Simulation summary

Task: estimate the ωB97X-D3(BJ) result for the transition state of the gas-phase reaction CoCp(CO) + SiH3NHSiH3 → CoH(N(SiH3)2)Cp(CO) (triplet path; second reactant: a molecular model of an imide bridge; surface modeled: silicon nitride).
Answer: magnitude of the imaginary frequency 795 cm-1, total Hirshfeld charge on the first reactant's atoms 0.24 e and net spin population on the first reactant's atoms 2.02